La3Sc3As2S in Cm
functional: optB88-vdW
density of states within about 0.4 eV of the Fermi level: 1.141 states/eV per atom